Computed values

| crystal | case | theory | remark | change in spin moment of the ferromagnetic slab upon adsorption [μB per molecule] |
|---|---|---|---|---|
| bare Ni(111) | ordered monolayer of the phosphonic acid C2H7O3P (R-PO(OH)2 → RPO3H* + ½ H2, R = ethyl), 4.81 molecules per nm², 1 per cell | optB88-vdW on rev-vdW-DF2 geometries | not checked against measurements; uncertain by about 0.2 μB | 0.2 |